DFT results

Sr₄ZnIn(110) slab in P4/mmm, No. 123, 5.6 Å thick film
functional: r²SCAN
average nearest-neighbor distance ⟨d_NN⟩: 3.288 Å
distance between the top and bottom atomic planes of the slab: 3.009 Å
minimum nearest-neighbour distance: 3.194 Å

Ru₅Co(101̄0) slab in R32, No. 155, 4.0 Å thick film
functional: r²SCAN
magnetic moment per atom: 0.67 μB/atom

Y2Pt3AlGe4 in P-4m2, Si substituting for Ge (site 3 of 3), 1 in 16
functional: PET-MAD-S 1.6 (machine-learned potential)
substitutional energy: -0.43 eV

WZ indium phosphide, Ir substitutional on In (Ir_In), 1 of 18 replaced
functional: GGA-PBEsol
remark: doubtful
net spin magnetic moment per cell: 0.500 μ_B
largest on-site spin moment: 0.135 μ_B

ScZn₂Ga₂(100) slab in I4/mmm, No. 139, 5.9 Å thick film
functional: HSE
calculated bandgap energy: 0.00 eV

NiAs-type aluminum phosphide in P6₃/mmc, No. 194, Si substitutional on P (Si_P), 1 of 24 replaced
functional: r2SCAN+D3(BJ)
density of states N(E) averaged over approximately E_F ± 0.4 eV: 0.176 states/eV per atom

spinel cadmium indium selenide, neutral Cd-site vacancy (V_Cd), relative to the pure elements, supercell of 28 atoms
functional: GGA-PBEsol
defect formation enthalpy ΔH_f: 2.90 eV

Sr2Mg3Ag2 in C2/m, Au substituting for Mg (next to 4 Ag and 2 Mg), 1 in 12
functional: r2SCAN+rVV10
density of states N(E) averaged over approximately E_F ± 0.4 eV: 0.500 states/eV per atom

Sc6InGa in P4/mmm
functional: optB88-vdW
density of states N(E) averaged over approximately E_F ± 0.4 eV: 1.397 states/eV per atom

Zr₆N₅O in C2/m, No. 12
functional: r²SCAN
calculated bandgap energy: 0.00 eV

BaMgCdPAs in Cmc2₁, No. 36
functional: r²SCAN
orientationally averaged effective hole mass (harmonic average): 0.295 mₑ
polycrystalline shear modulus in the Voigt-Reuss-Hill approximation: 22.90 GPa
VRH Young's modulus: 59.76 GPa
Poisson's ratio ν_H in the Hill approximation: 0.304
polycrystalline longitudinal sound velocity: 4.047 km/s
polycrystalline shear wave velocity: 2.146 km/s

Ba2MgAu4Zn3 in P-4m2
functional: r²SCAN
length of lattice vector a: 4.683 Å
unit-cell parameter c: 10.62 Å